Calculated properties

| crystal | symmetry | method | theoretical Eg [eV] |
|---|---|---|---|
| Rb₃LiHg₂F₉ | No. 164 | HSE06 | 0.00 |
| MnInO3 | P21/m | HSE06 | 2.76 |
| LiNpSbS₄ | No. 74 | HSE06 | 1.30 |
| Na₄U₃OsN₈ | No. 166 | HSE06 | 0.84 |